1. amorphous InGaZnO4, O atom (bonded to 2 Ga and 1 Zn; 1.90 Å from the defect) at interstitial H (charge -1; as a hydroxyl; nearest metals Ga at 2.3 Å, Ga at 2.4 Å, Ga at 2.7 Å, Zn at 2.7 Å and Zn at 2.7 Å): r²SCAN (remark: not checked against measurements; a learned potential made the glass; the structure isn't a minimum in HSE06; it may ionize in a larger cell; metals trap two of the electrons, and in HSE06 such forms are almost never as stable as charge +1; includes a lasting rearrangement of the glass; without the cell's charged background, about 0.2 eV higher per unit of positive charge; with the core hole its sign may differ) O 1s XPS binding energy shift (initial-state approximation) referenced to the mean of all O sites in the defect-free film 0.25 eV, initial-state O 1s core-level binding energy shift relative to the same atom in the defect-free structure 0.23 eV
2. additional tin atom in the amorphous Ta50C25N25 matrix, initially placed in the largest voids and relaxed, averaged over sites: r²SCAN (remark: a learned potential made the glass) QB(Sn), relaxed site -0.24 e, volume enclosed by the zero-flux surfaces around Sn at its equilibrium site 20.7 Å3, magnetic moment of Sn at its equilibrium site 0.0 μB, first-neighbour distance of the Sn atom at its local energy minimum 2.40 Å